First-principles data

r2SCAN gives N on O's site in amorphous In-Ga-Zn oxide (In:Ga:Zn = 10:1:1) (charge -1, as a nitride ion, with N bonded to In at 2.05 Å, In at 2.09 Å, In at 2.14 Å, In at 2.32 Å) (remark: a learned potential made the glass) a highest harmonic wavenumber of the defect's atoms, with the host held of 709 cm-1 and a Bader charge of that N of -1.52 e. r2SCAN+rVV10 predicts that MoO2Cl2 adsorbed on a full inhibitor layer of aniline (bound by aniline → C6H6N* + ½ H2; 2.0 per nm²) on clean W(110) surface (cell footprint 1.48 nm²) (remark: not checked against measurements) has a molecular adsorption energy (negative if bound) of -4.58 eV. ωB97M(2)//PBE0-D3(BJ) predicts that the gas-phase reaction AlH2Cp → AlH + CpH (remark: the same calculation in ωB97M-V missed its lab check) has a reaction enthalpy at 298 K of 196.8 kJ/mol. LAK predicts that LuOs2Si2 (space group I4/mmm, No. 139) (at the r2SCAN equilibrium geometry) has a ballistic conductance per area (across the (001) plane) of 0.683 ×10¹⁵ S/m², a ballistic conductance per area (across the (100) plane) of 0.601 ×10¹⁵ S/m², a ballistic conductance per area (across the (110) plane) of 0.568 ×10¹⁵ S/m², a ballistic conductance per area (across the (101) plane) of 0.625 ×10¹⁵ S/m² and a ballistic conductance per area (across the (111) plane) of 0.577 ×10¹⁵ S/m².